DFT results

We ran rigid-ion Morse (force field) on the (010) face of SiGeO4 [Cmmm] (9.2 Å thick film) and found that its surface energy is 1.95 J/m².